Simulation summary

bare MgO(100) surface, one impact of a neutral 15 eV Ar atom, along the surface normal, aimed 0.1 Å off the outermost atom (O), line of flight 0.09 Å from O at the top and 0.10 Å from Mg 2.1 Å down from the top, substrate at 0 K / r2SCAN molecular dynamics (remark: not checked against measurements; one trajectory, not a mean) / number of slab bonds that remain broken: 0.00
p(2×2) asymmetric-dimer model of clean Si(100), one impact of a neutral 25 eV Kr atom, perpendicular incidence, nominal impact point 0.1 Å from the topmost Si, incidence axis 0.10 Å from Si in the top layer and 1.82 Å from Si 1.4 Å below that layer, Ts = 0 K / r2SCAN molecular dynamics (remark: not checked against measurements; not converged with the k-mesh; one trajectory, not a mean) / broken-bond count in the slab among the atoms that remain, after relaxation: 3 / number of bonds newly made in the slab between the atoms left, after relaxation: 9
hydroxylated monoclinic HfO2(-111), with 2.3 terminal OH and 2.3 bridging OH per nm², after 3.1 exchanges per nm² of OH for Cl, one impact of a neutral 50 eV Ar atom, incident along the normal, aimed at a point 0.1 Å from the highest Hf atom, on a line that passes 1.87 Å from O at the top and 0.10 Å from Hf 1.0 Å below the top, slab at 0 K / r2SCAN molecular dynamics (remark: not checked against measurements; the pseudopotentials make the closest collision's repulsion too high; one trajectory, not a mean) / broken-bond count in the slab among the atoms that remain, after relaxation: 2 / number of bonds newly made in the slab between the atoms left, after relaxation: 0.00
unterminated amorphous Al2O3, one impact of a neutral 15 eV Ar atom, θi = 0°, aim point 0.1 Å off the centre of the largest gap between the top atoms, impact parameters 0.60 Å to O (1.6 Å below the top) and 1.78 Å to Al (1.7 Å below the top), T = 0 K / r2SCAN molecular dynamics (remark: not checked against measurements; one trajectory, not a mean; a learned potential made the glass) / broken-bond count in the slab among the atoms that remain, after relaxation: 0.00 / number of bonds newly made in the slab between the atoms left, after relaxation: 1
monolayer WS2, one impact of a neutral 50 eV Ar atom, along the surface normal, aimed 0.1 Å off the outermost atom (S), line of flight 0.10 Å from S at the top and 1.73 Å from W 1.6 Å down from the top, substrate at 0 K / PBEsol molecular dynamics (remark: not checked against measurements; one trajectory, not a mean) / broken-bond count in the slab among the atoms that remain, after relaxation: 0.00 / number of bonds newly made in the slab between the atoms left, after relaxation: 0.00
clean W(110), one impact of a neutral 75 eV Ar atom, at normal incidence, lateral offsets 0.87 Å from W at the top and 0.84 Å from W 2.1 Å down from the top, surface at 0 K / r2SCAN molecular dynamics (remark: not checked against measurements; a longer run might end differently; one trajectory, not a mean) / broken-bond count in the slab among the atoms that remain, after relaxation: 11 / number of bonds newly made in the slab between the atoms left, after relaxation: 6
unterminated amorphous InGaZnO4, one impact of a neutral 35 eV Ar atom, θi = 0°, aim point 0.1 Å off the centre of the largest gap between the top atoms, impact parameters 1.13 Å to O (1.8 Å below the top) and 1.83 Å to Zn (2.4 Å below the top), T = 0 K / PBEsol molecular dynamics (remark: not checked against measurements; one trajectory, not a mean; a learned potential made the glass) / broken-bond count in the slab among the atoms that remain, after relaxation: 9 / number of bonds newly made in the slab between the atoms left, after relaxation: 12